DFT results

Np₂KSe₆ (Immm) was studied in PBEsol+SOC, where its calculated band-gap energy equals 0.00 eV.
Cu₃Pt₂Co₂ (I4mm) was studied in HSE, where its calculated band-gap energy equals 0.00 eV.
Within HSE, LaZrPd6 (P4/mmm) (+0.75% uniaxial strain along [100]) is found to have a calculated band-gap energy of 0.00 eV.
NbRbI₅Cl (P1) was studied in HSE, where its calculated band-gap energy equals 1.27 eV.
Pb5CdSe6 (P-3m1) (at 2 GPa) was studied in HSE, where its calculated band-gap energy equals 0.75 eV.
SnCaCl₄ (C2/m) (biaxially strained by +1.2% in the (100) plane) was studied in RS-DDH, where its calculated band-gap energy equals 4.66 eV.
HgCd₂SeTe₂ (Imm2) was studied in HSE, where its calculated band-gap energy equals 0.00 eV.
Within HSE, SnSrO₃ (Imma) (uniaxial strain ε = +3.6% along [010]) is found to have a calculated band-gap energy of 3.26 eV. As measured, unstrained SnSrO3 (Pnma) has a band gap of 4.16 eV.
Within HSE06+D3(BJ), gray As (at 0.5 GPa) is found to have a calculated band-gap energy of 0.00 eV. In experiments on As (grey amorphous) at ambient pressure, the band gap is 1.2 eV (300 K).
Ga2TeS (R3m) was studied in rMGGAC, where its calculated band-gap energy equals 1.84 eV.
ZrTeS₂ (Pm) was studied in r²SCAN, where its calculated band-gap energy equals 0.00 eV.
Within GGA-PBEsol, ZrCo3Ge2Si2 (Pm) is found to have a calculated band-gap energy of 0.00 eV.
PdCuAg₂K₂S₄ (Cm) (lattice parameters set to K₂Na₂CuPdS₄ values) was studied in HSE, where its calculated band-gap energy equals 0.00 eV.
AgSe (I4/m) was studied in HSE12s, where its calculated band-gap energy equals 0.00 eV.
Within r²SCAN, BiZrEr (P4/nmm) is found to have a calculated band-gap energy of 0.00 eV.
Within DD-r2SCANH, HfCdO₃ (I4/mcm) is found to have a calculated band-gap energy of 3.07 eV.
NiCo₈ (I4/mmm) was studied in HSE, where its calculated band-gap energy equals 0.00 eV.
Within GGA-PBEsol, TiCoSi (Pnma) is found to have a calculated band-gap energy of 0.00 eV.
Within r²SCAN, CrFrF₆ (R3̄m) (FM) is found to have a calculated band-gap energy of 0.00 eV.
Within GGA-PBEsol, Cu₆SiGe (Pmm2) (uniaxial [100] strain of -3%, laterally clamped) is found to have a calculated band-gap energy of 0.00 eV.
Al₅FeHf (P4/mmm) (at 5 GPa) was studied in GGA-PBEsol, where its calculated band-gap energy equals 0.00 eV.
AuCl₃ (P2₁/c) (at 8 GPa) was studied in TASK, where its calculated band-gap energy equals 1.37 eV.
Within DSH, Hf2TiSiC4 (P3m1) (P3m1 order with 10% unlike pairs) is found to have a calculated band-gap energy of 1.44 eV.
Re₂Ba₆N₆O (R3̄) (biaxially strained by -1.6% in the (0001) plane) was studied in HSE, where its calculated band-gap energy equals 0.00 eV.
C₂H₆O₆ (P2₁/c) was studied in r2SCAN+D3(BJ), where its calculated band-gap energy equals 4.12 eV.
Within GGA-PBEsol, GaIn₆As₆Sb (R3m) (biaxially strained by +2.4% in the (0001) plane) is found to have a calculated band-gap energy of 0.00 eV.
Hg3Ga2O6 (R-3c) (on the lattice of Sr3Ga2O6) was studied in r2SCAN+rVV10, where its calculated band-gap energy equals 1.61 eV.
Ag₃YSb₂ (P3̄m1) (lattice parameters set to LaAg₃Sb₂ values) was studied in mTASK, where its calculated band-gap energy equals 0.41 eV.
GaNbO4 (C2/m) (+4.5% biaxial strain in the (001) plane) was studied in GLLB-SC, where its calculated band-gap energy equals 5.90 eV.
Within rev-vdW-DF2, Ge2SnSe2Te2 (C2/m) (on the lattice of Ge2PtSe2Te2) is found to have a calculated band-gap energy of 0.00 eV.
Within LDA, GaIn₅P₄Sb₂ (Pmm2) (lattice parameters set to In₅GaAs₄Sb₂ values) is found to have a calculated band-gap energy of 0.00 eV.
Within HSE, In₂Co (Fddd) (uniaxial strain ε = +0.75% along [001]) is found to have a calculated band-gap energy of 0.00 eV.